Computed values

oxygen interstitial (O_i) in amorphous In-Zn oxide with In:Zn = 5:1
functional: HSE06 (relaxed in HSE06)
remark: a learned potential made the glass; not checked against measurements, and a related check on crystals missed
standard deviation over sites of the effective correlation energy U: 0.46 eV